DFT results

[r2SCAN] amorphous InGaZnO4 (cooled at 270 K/ps), O atom (bonded to 1 In and 2 Ga; 3.44 Å from the defect) at an O vacancy holding one H (charge +1; as H on metal; the missing O was bonded to 1 Ga and 3 Zn; nearest metals Ga at 1.8 Å, Zn at 2.1 Å, Zn at 2.3 Å, Zn at 2.8 Å and Zn at 2.9 Å) (remark: such values missed their lab check; a learned potential made the glass): ¹⁷O C_Q = 4.47 MHz, asymmetry parameter η of the electric field gradient tensor = 0.38